DFT results

| Crystal | Case | Functional | Remark | Result |
|---|---|---|---|---|
| OH-covered a-SiO2 with 4.1 OH nm⁻² | reaction O-H* + Si2Cl6 → O-Si(SiCl3)Cl2* + HCl (first ligand exchange; SiCl3 = trichlorosilyl), 1.45 nm² surface cell | transition-state theory on ωB97M-V//r²SCAN+rVV10 | r2SCAN+rVV10 missed its lab check on barriers; one patch of a glass that a learned potential made | log10 of the surface reaction rate constant in s⁻¹, starting from the adsorbed state, at 300 °C 4.1; log10 of the surface reaction rate constant in s⁻¹, starting from the adsorbed state, at 400 °C 5.2 |
| otherwise H-passivated Si(111) surface | reaction SiHCl3(g) → SiHCl2* + Cl* (dissociative adsorption) at two neighbouring top atoms (bare Si and bare Si), 1.15 nm² surface cell | transition-state theory on rev-vdW-DF2//r²SCAN+rVV10 | r2SCAN+rVV10 missed its lab check on barriers | log10 of the surface reaction rate constant in s⁻¹, starting from the adsorbed state, at 800 °C 11.6; log10 of the surface reaction rate constant in s⁻¹, starting from the adsorbed state, at 1000 °C 11.7 |
| H-terminated Si0.5Ge0.5(100)-(2×1) with one H per dimer atom | etch step (*Si)Si(OH)3 + H2O(g) + H2O(g) → *SiH + H2O(g) + Si(OH)4(g) (H2O breaking the last Si-Si back bond, with a second H2O as the proton's relay; once the site has reacted with 2 H2O), Si site with initial bond lengths Si–O 1.63, 1.64, 1.65 Å and Si–Si 2.36 Å, 2.36 Å bond cleaved, 1.22 nm² cell | transition-state theory on HSE06-D3(BJ)//r²SCAN+rVV10 with a CCSD(T) cluster correction | r2SCAN+rVV10 missed its lab check on barriers; one random arrangement of the alloy | log10 k (k in s⁻¹, reaction from the adsorbed state, 25 °C) -5.9; log10 k (k in s⁻¹, reaction from the adsorbed state, 250 °C) 1.9; log10 k (k in s⁻¹, reaction from the adsorbed state, 600 °C) 6.0 |